Crystal & System & Theory & Remark & Dopant or impurity segregation energy, bulk Cu substitutional site as zero (negative if trapped) [eV] \\
\hline
fcc Cu symmetric tilt Σ5 (210)/[001] GB with Sb solute & substituting for Cu 1.1 Å from the boundary plane, one solute atom per 0.86 nm² & r²SCAN & this method missed its lab check & -0.57 \\